Computed values

| compound | space group | method | remark | formation enthalpy [eV/atom] | experimental value |
|---|---|---|---|---|---|
| ZrAuAl2 | No. 123 | DFT-HSE06 | - | -0.6 | - |
| CuWS4 | No. 13 | DFT-PBEsol | - | -0.3 | - |
| Ni3S | No. 63 | vdW-DF-cx | doubtful: it includes the strain energy of another functional's geometry | -0.2 | - |
| SrPdNi4 | P-6m2 | DFT-PBEsol | - | 0.0 | - |
| MgHfN2 | No. 141 | DFT (LDA) | - | -1.8 | - |
| EuAg2GaGe | No. 107 | DFT-HSE06 | - | -0.3 | - |
| CsKAg2O4 | No. 5 | MS2 | - | -0.8 | - |
| ordered Sn0.1Si0.9 | No. 44 | DFT (LDA) | - | 0.0 | - |
| Rb2TlInO4 | No. 10 | TM | - | -1.4 | - |
| LiCdGaTe3 | Cm | DFT-r2SCAN | - | -0.7 | - |
| corundum-type In2O3 | R-3c | DFT (LDA) | doubtful: it includes the strain energy of another functional's geometry | -1.9 | formation enthalpy -925.92 kJ/mol, or -1.9193 eV/atom (α, 298 K) |
| GeC7 | No. 215 | PET-OMat-S (machine-learned potential) | - | 0.7 | - |
| Al3C | No. 166 | DFT-HSE06 | doubtful: it includes the strain energy of another functional's geometry | 0.0 | - |
| InGaNBi | No. 6 | DFT-HSE06 | doubtful: it includes the strain energy of another functional's geometry | 0.1 | - |
| KO3At | No. 161 | DFT-HSE06 | - | -0.9 | - |
| Tl2SnSTe2 | No. 156 | PET-OMAD-S (machine-learned potential) | - | -0.2 | - |
| Mg2Y3Sn | No. 164 | DFT-HSE06 | - | -0.4 | - |
| Ti2CoH2 | No. 139 | PET-OMat-S (machine-learned potential) | - | -0.4 | - |
| NaLiAl2Te4 | No. 82 | DFT (LDA) | - | -0.6 | - |
| Ti6MoWGe4 | No. 12 | vdW-DF3-opt2 | - | -0.5 | - |
| Al6AsSb5 | P3m1 | PBEsol+SOC | doubtful: it includes the strain energy of another functional's geometry | -0.1 | - |
| Hg4MgSeTe4 | No. 160 | N12 | - | -0.2 | - |
| Ca4Nb2Se9 | No. 176 | DFT-r2SCAN | - | -1.5 | - |
| ordered PbS0.75Te0.25 | No. 160 | DFT (LDA) | doubtful: it includes the strain energy of another functional's geometry | -0.3 | - |
| NaCuS | No. 187 | DFT (LDA) | - | -0.7 | - |
| ScAlTa2O8 | No. 65 | DFT-PBEsol | - | -3.1 | - |
| BaRhAl4Si2 | P4/mmm | rev-vdW-DF2 | - | -0.5 | - |
| PtCu | P4/nmm | SG4 | - | -0.1 | - |
| HfTi2GeO8 | No. 44 | MACE-MPA-0 (machine-learned potential) | - | -2.9 | - |
| Zr4AsP | Imma | DFT (LDA) | doubtful: it includes the strain energy of another functional's geometry | -1.0 | - |
| MgScCuSn | No. 216 | AM05 | - | -0.3 | - |
| Ca6SnPbNF | No. 216 | DFT-PBEsol | - | -1.3 | - |